Calculated properties

Task: estimate the optB86b-vdW result for Na$_2$ZnBr$_4$ (Pnma) (-1.5% biaxial strain in the (001) plane).
Answer: computed band gap 3.74 eV